Calculated properties

- PbHfGeO5 [#2]: r2SCAN shear modulus 50 GPa, tensile modulus 126 GPa